{"compound": "Nb₄VC₅", "space_group": "R3̄m", "system": "under biaxial strain of +1% in the (112̄0) plane", "method": "RPBE", "DOS within ~0.2 eV of EF [states/eV per atom]": 0.429}
{"compound": "ScBiFe₂O₆", "space_group": "R3", "system": "spin polarization neglected", "method": "PBE", "calculated Eg [eV]": 0.00}
{"compound": "HgSnSeTe", "space_group": "P6̄m2", "method": "rev-vdW-DF2", "volume per atom [Å3/atom]": 32.0}
{"compound": "ScZnInC₂", "space_group": "P4̄m2", "method": "PBE", "elastic stiffness constant C33 [GPa]": 195.5, "elastic stiffness constant C44 [GPa]": 7.83, "VRH Poisson's ratio": 0.347}